When the band of the bend of OH bonded to Si (mixed with the motion of the slab's own bonds; Si-O stretch of OH bonded to Si; the higher in wavenumber of 2 such; 3 modes per cell) at the reacting site before the step O-H* + HfCl4 → O-HfCl3* + HCl on hydroxylated α-cristobalite SiO₂(101) (single silanols, 4.9 OH/nm²) (computational cell 1.6 nm² in area) is calculated with r2SCAN+rVV10 (remark: not checked against measurements), the IR intensity per cell with the field normal to the surface is 6.6 km/mol.